We ran PET-OMAD-S (machine-learned potential) on MgZn7Te8 [I-42m] and found that its Voigt–Reuss–Hill shear modulus is 21.24 GPa, its isotropic Young's modulus in the Voigt–Reuss–Hill (VRH) scheme is 55.30 GPa, its elastic stiffness coefficient c11 is 64.51 GPa, its elastic stiffness coefficient c12 is 37.16 GPa, its elastic stiffness coefficient c13 is 37.58 GPa and its elastic stiffness coefficient c33 is 65.01 GPa. We ran PET-MAD-S 1.6 (machine-learned potential) on LaCu₃Al₂ [P6/mmm, no. 191] and found that its Voigt–Reuss–Hill shear modulus is 45.80 GPa, its isotropic Young's modulus in the Voigt–Reuss–Hill (VRH) scheme is 118.5 GPa, its elastic stiffness coefficient c11 is 134.8 GPa, its elastic stiffness coefficient c12 is 63.63 GPa, its elastic stiffness coefficient c13 is 75.02 GPa and its elastic stiffness coefficient c33 is 172.0 GPa. We ran MACE-MPA-0 (machine-learned potential) on Cu₃P₂O₈ [P1̄, no. 2] (remark: not the ground state; doubtful: it relaxed to a cell whose proportions differ from the given one's by over 8%) and found that its Voigt–Reuss–Hill shear modulus is 25.85 GPa, its isotropic Young's modulus in the Voigt–Reuss–Hill (VRH) scheme is 64.13 GPa, its ν_VRH is 0.241, its longitudinal acoustic velocity (polycrystalline average) is 4.404 km s⁻¹, its v_t (polycrystal) is 2.574 km s⁻¹ and its Debye temperature from elastic constants is 366.6 K. We ran SevenNet-l3i5 (machine-learned potential) on SrLa₂RuO₆ [R3̄, no. 148] and found that its Voigt–Reuss–Hill shear modulus is 31.97 GPa, its isotropic Young's modulus in the Voigt–Reuss–Hill (VRH) scheme is 84.71 GPa, its elastic stiffness coefficient c11 is 171.8 GPa, its elastic stiffness coefficient c12 is 75.55 GPa, its elastic stiffness coefficient c13 is 39.59 GPa and its elastic stiffness coefficient c33 is 106.8 GPa. We ran r²SCAN on ordered HfSe₀.₇₅S₀.₂₅ [C2, no. 5] and found that its Voigt–Reuss–Hill shear modulus is 86.95 GPa, its isotropic Young's modulus in the Voigt–Reuss–Hill (VRH) scheme is 216.8 GPa, its ν_VRH is 0.246, its longitudinal acoustic velocity (polycrystalline average) is 4.880 km s⁻¹, its v_t (polycrystal) is 2.830 km s⁻¹ and its Debye temperature from elastic constants is 351.7 K. When CaMgAu₂Si₂ [P3̄m1, no. 164] is calculated with PET-OMat-S (machine-learned potential), the Voigt–Reuss–Hill shear modulus is 30.76 GPa, the isotropic Young's modulus in the Voigt–Reuss–Hill (VRH) scheme is 80.73 GPa, the elastic stiffness coefficient c11 is 164.1 GPa, the elastic stiffness coefficient c12 is 69.45 GPa, the elastic stiffness coefficient c13 is 49.77 GPa and the elastic stiffness coefficient c33 is 64.92 GPa. We ran PET-MAD-S 1.6 (machine-learned potential) on Li₂Pb₂Se₃ [C2/m, no. 12] and found that its Voigt–Reuss–Hill shear modulus is 15.58 GPa, its isotropic Young's modulus in the Voigt–Reuss–Hill (VRH) scheme is 37.83 GPa, its ν_VRH is 0.214, its longitudinal acoustic velocity (polycrystalline average) is 2.668 km s⁻¹, its v_t (polycrystal) is 1.609 km s⁻¹ and its Debye temperature from elastic constants is 178.3 K. We ran GGA-PBEsol on BaHfNb₂O₈ [P3̄m1, no. 164] and found that its Voigt–Reuss–Hill shear modulus is 22.71 GPa, its isotropic Young's modulus in the Voigt–Reuss–Hill (VRH) scheme is 61.19 GPa, its elastic stiffness coefficient c11 is 117.0 GPa, its elastic stiffness coefficient c12 is 71.34 GPa and its elastic stiffness coefficient c13 is 35.27 GPa. We ran PET-MAD-S 1.6 (machine-learned potential) on In₄NP₂Sb [Pm, no. 6] and found that its Voigt–Reuss–Hill shear modulus is 27.51 GPa, its isotropic Young's modulus in the Voigt–Reuss–Hill (VRH) scheme is 72.51 GPa, its ν_VRH is 0.318, its empirically predicted hardness H_V is 4.155 GPa, its longitudinal acoustic velocity (polycrystalline average) is 4.330 km s⁻¹ and its v_t (polycrystal) is 2.238 km s⁻¹. We ran SevenNet-l3i5 (machine-learned potential) on RuMn₂Al₃ [P4/mmm, no. 123] and found that its Voigt–Reuss–Hill shear modulus is 65.12 GPa, its isotropic Young's modulus in the Voigt–Reuss–Hill (VRH) scheme is 168.0 GPa, its elastic stiffness coefficient c11 is 185.8 GPa, its elastic stiffness coefficient c12 is 115.0 GPa, its elastic stiffness coefficient c13 is 103.4 GPa and its elastic stiffness coefficient c33 is 186.2 GPa. When ordered In₀.₆Al₀.₄P [R3m, no. 160] is calculated with PET-OMat-S (machine-learned potential), the Voigt–Reuss–Hill shear modulus is 35.74 GPa, the isotropic Young's modulus in the Voigt–Reuss–Hill (VRH) scheme is 91.06 GPa, the elastic stiffness coefficient c11 is 120.1 GPa, the elastic stiffness coefficient c12 is 43.86 GPa, the elastic stiffness coefficient c13 is 35.72 GPa and the elastic stiffness coefficient c33 is 133.5 GPa. When KBaP [F4̄3m, no. 216] is calculated with r²SCAN, the Voigt–Reuss–Hill shear modulus is 12.36 GPa, the isotropic Young's modulus in the Voigt–Reuss–Hill (VRH) scheme is 32.02 GPa, the elastic stiffness coefficient c11 is 49.14 GPa, the elastic stiffness coefficient c12 is 14.51 GPa and the elastic stiffness coefficient c44 is 9.84 GPa. When Al₂CuAgO₄ [P6̄m2, no. 187] is calculated with r²SCAN, the Voigt–Reuss–Hill shear modulus is 71.88 GPa, the isotropic Young's modulus in the Voigt–Reuss–Hill (VRH) scheme is 190.6 GPa, the elastic stiffness coefficient c11 is 322.0 GPa, the elastic stiffness coefficient c12 is 86.20 GPa and the elastic stiffness coefficient c13 is 78.09 GPa. We ran MACE-MPA-0 (machine-learned potential) on Mg2V3O8 [C2/m] and found that its Voigt–Reuss–Hill shear modulus is 29.13 GPa, its isotropic Young's modulus in the Voigt–Reuss–Hill (VRH) scheme is 78.37 GPa, its ν_VRH is 0.345, its longitudinal acoustic velocity (polycrystalline average) is 5.710 km s⁻¹, its v_t (polycrystal) is 2.776 km s⁻¹ and its Debye temperature from elastic constants is 415.9 K. When Au₂ZnGeSe₄ [Pmn2₁, no. 31] is calculated with PET-OMAD-S (machine-learned potential), the Voigt–Reuss–Hill shear modulus is 13.42 GPa, the isotropic Young's modulus in the Voigt–Reuss–Hill (VRH) scheme is 35.66 GPa, the ν_VRH is 0.329, the longitudinal acoustic velocity (polycrystalline average) is 2.663 km s⁻¹, the v_t (polycrystal) is 1.346 km s⁻¹ and the Debye temperature from elastic constants is 156.3 K. We ran MACE-MPA-0 (machine-learned potential) on TaCo₄Au [F4̄3m, no. 216] and found that its Voigt–Reuss–Hill shear modulus is 85.10 GPa, its isotropic Young's modulus in the Voigt–Reuss–Hill (VRH) scheme is 227.6 GPa, its elastic stiffness coefficient c11 is 338.2 GPa, its elastic stiffness coefficient c12 is 180.9 GPa, its elastic stiffness coefficient c44 is 89.70 GPa and its ν_VRH is 0.337.